Calculated properties

With r2SCAN-D4//ωB97X-D3(BJ), we obtain for the insertion reaction RhCl3 + SiF2 → Rh(SiClF2)Cl2 in the gas phase (remark: the same calculation in ωB97M-V missed its lab check on transition metals' reaction enthalpies; a ground state's spin is unsure) a ΔH_r(T = 298 K) of -337.0 kJ/mol.